First-principles data

The reaction N-H* + BCl3 → N-BCl2* + HCl (first ligand exchange) on NH2-terminated α-cristobalite SiO2(101) (4.9 groups per nm²) (1.63 nm² cell) was studied in r2SCAN+rVV10 (remark: the surface is metastable, as it has a lower form), where its change in outward dipole moment per cell from the pre-reaction to the post-reaction surface (any gaseous product removed) equals -0.52 e Å.
Within r2SCAN+rVV10, the etch step (*Ge)2(*GeH)GeF + F2(g) → (*Ge)(*GeH)GeF2 + *GeF (F2 breaking the Ge-Ge back bond) on Ge(100)-(2×1):H with one H per dimer atom (1.28 nm² cell) is found to have a change in outward dipole moment per cell after the reaction step and removal of any gaseous product, relative to the surface before the step of -0.23 e Å.